First-principles data

With DFT (PBE), we obtain for SrRuO3 (space group I4/mcm) (remark: doubtful: it includes the strain energy of another functional's geometry) a formation enthalpy of -1.77 eV/atom.
Calculations on hexagonal CdTe with DFT (PBE) yield a formation enthalpy of -0.46 eV/atom. In the lab, CdTe (ZnS type, F-43m) shows a formation enthalpy of -24.33 kcal/mol, or -0.5275 eV/atom (298 K).